{"formula": "rhombohedral Rh-Au-In compound Rh2AuIn4", "sg": "R-3m", "xc": "r²SCAN", "Fermi-level density of states g(E_F) in the presence of SOC [per eV per atom]": 0.41}